Calculated properties

A surface Cu atom (bonded to H and 8 Cu; level with the adsorbate-free surface's top heavy atom; one of 4 alike) beside the adsorbed product of the step NH3 → NH2* + H* (NH3 dissociates at a bond to H) on bare Cu(100) (coverage 0.99 per nm²) was studied in r²SCAN+rVV10 (remark: the product may have lower forms), where its Cu-H bond distance equals 1.91 Å, its minimum bond distance r_min(Cu–Cu) equals 2.45 Å and its Cu-Cu bond length (max) equals 2.54 Å.